First-principles data

cubic perovskite BaTiO₃, relaxed from Pmmm by PBE+U -> relative total energy (P4mm phase taken as zero) 0.05 meV per atom
CaTiO₃ (Amm2) by r2SCAN -> relative total energy (P4mm phase taken as zero) 3.92 meV per atom
cubic perovskite PbTiO₃, relaxed from Pmmm by r2SCAN (remark: doubtful: it includes the strain energy of another functional's geometry) -> relative total energy (P4mm phase taken as zero) 27.54 meV per atom
2H-CuInO2 (P63/mmc) by r²SCAN+rVV10 (remark: doubtful: it includes the strain energy of another functional's geometry) -> relative total energy (P4mm phase taken as zero) -466.7 meV per atom
NiFe (P4mm), started as Cmm2 by EAM (force field) -> relative total energy (P4mm phase taken as zero) 0.00 meV per atom